First-principles data

Within r²SCAN on HSE06 geometries, N on As's site next to a vacancy of Ga in zinc-blende GaAs (space group F-43m) (charge -1, spin 1, about Cs symmetry, nucleus: As with 3 Ga at 2.44 to 2.46 Å, with the most spin, mean of 2 alike) (remark: the isotropic part lacks core polarization; in a test radical the isotropic part was over 25% off the all-electron value) is found to have an A_iso(⁷⁵As) of 179 MHz and a ⁷⁵As anisotropic hyperfine constant b (A∥ = a + 2b) of 65.7 MHz.